Within HSE06 on r2SCAN+rVV10 geometries, polar orthorhombic (Pca21) Hf0.5Zr0.5O2 with Sc on 6.25% of the cation sites and compensating vacancies on 1.56% of the O sites ((001) film at +3% biaxial strain, one quasi-random Hf15Zr15Sc2O63 cell) (remark: not checked against measurements) is found to have a calculated bandgap energy (counting any defect levels) of 5.01 eV. Within HSE06, Ga0.75Sc0.25N (wurtzite), O content 12.5% of anion sites, compensating cation vacancies 4.17% of cation sites (stress-free, one quasi-random Ga34Sc12N42O6 cell) (remark: this method missed its lab check) is found to have a calculated bandgap energy (counting any defect levels) of 3.31 eV.